- surface obtained from the bare (111) face of bixbyite-structured Y2O3 by exchanging 4.6 O per nm² for 2 Cl apiece, simulation cell with a 1.94 nm² cross-section parallel to the surface: rev-vdW-DF2//r2SCAN+rVV10 (remark: a rebuilt layer, which a real surface needn't reach) vacuum level shift relative to the unmodified surface, referenced to the electrostatic potential deep in the slab 1.18 eV
- adsorbed CCHC on Al-terminated Al3Ta(110): optB88-vdW//rev-vdW-DF2 (remark: the same calculation in rev-vdW-DF2 missed its lab check) formation energy relative to CH4(g) and H2(g) 4.29 eV
- Σ33 (441)[1-10] symmetric tilt grain boundary in bcc W: PBEsol with spin–orbit coupling + Landauer transport (remark: the same calculation in r2SCAN missed its lab check) resistance–area product (RA) 1.57 fΩ m², 1 − T̄ (T̄ = mean electron transmission probability) 54.5 %, area-normalised Landauer conductance, G/A 0.3476 ×10¹⁵ S/m²
- wurtzite-phase Zn0.67Mg0.33O (0001) layer between two grounded N-terminated TaN (111) contacts, 8-cation-plane alloy slab with ordered zigzag chains of the minor cation, TaN in the NaCl structure epitaxially strained to the slab, atomically abrupt contacts, no domain walls: PBEsol on r2SCAN+rVV10 geometries (remark: not checked against measurements; an electrode reconstructed; sensitive to the k-mesh; carriers spilled into the film in r2SCAN+rVV10, so barriers and fields reflect a pinned band edge, not the interface) out-of-plane E-field in the film (negative if depolarizing) 2.6 MV/cm
- Zn3Ni2Si (Fd-3m), cell and coordinates from the r²SCAN meta-GGA: LAK Sharvin conductance per unit area through the (001) plane 0.570 ×10¹⁵ S/m², Sharvin conductance per unit area through the (110) plane 0.575 ×10¹⁵ S/m², Sharvin conductance per unit area through the (111) plane 0.571 ×10¹⁵ S/m²
- BaNi2P4 (I4/mmm), r2SCAN structure: DFT-HSE06 average Fermi velocity 6.14 ×10⁵ m/s
- bare Mo(110), reaction [C5H14NSi]* + SiH2(NEt2)2 → NEt2* + [C5H14NSi]SiH2(NEt2)* (SiH2(NEt2)2 = bis(diethylamino)silane) at a full inhibitor layer of (dimethylamino)trimethylsilane (bound by SiMe3(NMe2) → SiC5H14N* + ½ H2; 2.0 per nm²), 1.54 nm² cell: optB88-vdW//r2SCAN+rVV10 (remark: not checked against measurements; from a constrained structure, not a true saddle) energy of the transition state with respect to the separated reactants 2.67 eV, Ea from the adsorbed state 3.46 eV
- V_O near the a-HfO2/a-In3GaZn2O8 interface, 2.9 Å into the amorphous In3GaZn2O8 from interface 1, total charge 0, reaction: the O vacancy + H2 → 2 H on its cations: HISS (remark: one path at one site in one model; not checked against measurements) ETS − E(site⁰) − E(H2, gas) 2.13 eV, energy of the reaction-path end point relative to the neutral site and H2 at infinite separation 0.71 eV